According to DFT-PBE, the titanium dioxide-B(100) surface (11.7 Å thick) has an E_vac − E_VBM of 7.51 eV. In experiments on TiO2 (anatase, I41/amd), the ionisation energy is 7.3 eV (valence band maximum relative to vacuum).
According to PBE+SOC, Cu2BrCl (P-4m2, tetragonal) has a CuCl–CuBr mixing energy (F-43m endmembers as reference) of 4.003 meV/atom.
At the PBE+D3(BJ) level, zinc-blende GaN (F-43m) shows a calculated Eg^dir of 1.512 eV. As measured, it has a band gap of 3.23 eV (zincblende, direct, modulated photoreflectance).
At the SevenNet-0 (machine-learned potential) level, a neutral Te vacancy (VTe) (site 1 of 4) in hexagonal GST-147 (P-3m1, trigonal) (36-atom simulation cell, with respect to the elemental phases) (remark: doubtful: it includes the strain energy of another functional's geometry) shows a ΔEf of 0.98 eV.
According to DFT-PBEsol, a (11-20) slab of TiAs (titanium arsenide) (P63/mmc, hexagonal) (3.6 Å thick) has a D(E) averaged from about 0.4 eV below to about 0.4 eV above EF of 0.681 states/eV per atom.
According to DFT-PBE, a Li-for-Ga substitution (LiGa) (site 2 of 3) in Fe2Ga3Al3 intermetallic (P2/m, monoclinic) (1 out of 12) has a calculated gap between the highest occupied and lowest unoccupied levels of 0.000 eV.
According to DFT-r2SCAN, SnPbSi4C2Ge4 (Cm, monoclinic) has a calculated bandgap of 0.00 eV.
At the DFT-r2SCAN level, a neutral O vacancy (site 5 of 6) in Ti3ZrO8 (Pmm2) (48-atom cell, from the pure elements) shows a ΔEf of 5.91 eV.
According to DFT-r2SCAN, a Zn-for-Al substitution (ZnAl) (site 1 of 2) in indium gallium aluminum arsenide (InGaAlAs3) (Pm, monoclinic) (1 out of 4) has an a of 7.116 angstrom, a b lattice parameter of 4.091 angstrom, a c of 10.10 angstrom, a mean dopant-site bond length (CN = 4) of 2.466 angstrom and a relative change in volume per atom of -0.318 %.
According to DFT-PBEsol, a (100) slab of iron indium antimonide (Fe2InSb) (P21, monoclinic) (10.0 Å thick) has a mean nearest-neighbour (NN) spacing of 2.523 angstrom, a film thickness (nucleus to nucleus) of 9.693 angstrom and a minimum distance between any two atoms of 2.369 angstrom.
According to optB86b-vdW, a (001) slab of molybdenum iron boride (MoFe2B4) (Immm, orthorhombic) (12.5 Å thick) has a D(E) averaged from about 0.2 eV below to about 0.2 eV above EF of 0.523 states/eV per atom, a spin polarization ratio near the Fermi energy of -46.61 % and a largest atomic spin magnetic moment of 1.599 μB.
According to DFT-r2SCAN, the (100) surface of ZrO2 (Pca21) (10.5 Å film) has a surface energy per unit area of 1.45 J/m². Experiment gives ZrO2 (amorphous) a mean surface energy of 0.5 J/m² (surface in air, drop solution calorimetry).
At the PBE+D3 level, a (100)-oriented film of gallium aluminum nitride (GaAlN2) (~10 Å thick ({11-20} of the parent hexagonal lattice)) shows an E_vac − E_VBM of 5.85 eV.
At the DFT-HSE06 level, a neutral O vacancy (VO) (next to 1 Al and 2 Sc) in scandium aluminum oxide (ScAl3O6) (Cm, monoclinic) (30-atom simulation cell) (remark: doubtful) shows a calculated maximum gap around the Fermi energy of 2.445 eV.
At the DFT-PBEsol level, the Cs2TiPCl(11-20) surface (P-6m2, hexagonal) (6.4 Å thick) shows an E_vac − E_VBM of 2.84 eV.
According to r²SCAN+rVV10, Hf2Sn2S3Te5 (Pm, monoclinic) has a calculated bandgap of 0.00 eV.
According to DFT-r2SCAN, InGaPAs (I212121, orthorhombic) has a speed of sound (shear waves, polycrystal) of 2.843 km s⁻¹ and a Debye characteristic temperature from elastic data of 325.7 K.
At the GLLB-SC level, CsRb3IrCuC4 (P3m1, trigonal) shows a calculated Eg^dir of 2.048 eV.
At the DFT-r2SCAN level, W3Al intermetallic (Immm, orthorhombic) shows a volume per atom of 15.6 Å3/atom.
According to DFT (LDA), the chalcopyrite copper gallium diselenide(110) surface (3.9 Å thick) has a calculated Eg^dir of 1.846 eV. In the lab, bulk CuGaSe2 (chalcopyrite, I-42d) shows a band gap of 1.7 eV (direct).
At the PBE0@PBE level, the PbSbS2Br(100) surface (C2/m, monoclinic) (13.7 Å thick) shows an E_vac − E_VBM of 6.19 eV.
According to mBJ, cesium lithium sulfide (CsLi3S2) (P-3m1, trigonal) has an electron effective mass m* of 0.57 m_e.
At the LDA+U level, a Mn-for-Zn substitution (MnZn) (site 2 of 3) in cadmium zinc oxide (CdZnO2) (P3m1, trigonal) (1 out of 9) (remark: doubtful: the moment doesn't fit the electron count, so bands are partly filled on this k-mesh) shows a net spin magnetisation per cell of 4.875 μB and a largest atomic spin magnetic moment of 4.457 μB.
At the PW91 level, the SbTe(10-10) surface (P-3m1, trigonal) (8.7 Å thick) shows a calculated bandgap of 0.00 eV.